DFT results

With LDA, we obtain for ScGaN2 (space group P3m1) (remark: doubtful: it includes the strain energy of another functional's geometry) a formation energy of -1.29 eV per atom.
Calculations on WSiC2 (space group P63mc) with PET-OMat-S (machine-learned potential) yield a volume of 11.7 Å³ per atom.